First-principles data

TASK gives an interstitial H atom close to the interface of amorphous Al₂O₃ with single-layer MoS₂ (6.5 Å from interface 1 in a-Al₂O₃, bonded to 1 O for q = +1 and to 2 Al for q = -1) (remark: one site in one model; one charge is only metastable; its depth differs with its charge; the same calculation in HSE06 missed its lab check) a transition level above valence band of monolayer MoS2 (+1/-1) of 1.96 eV.
r2SCAN+rVV10 predicts that an O vacancy near the interface of amorphous SiO2 on monolayer MoS2 (6.1 Å into the amorphous SiO2 from interface 1, at a site bonded to 2 Si) (remark: one site in one model; a metastable level in HSE06; the same calculation in HSE06 missed its lab check) has a transition level above valence band of monolayer MoS2 (+2/+1) of 0.19 eV.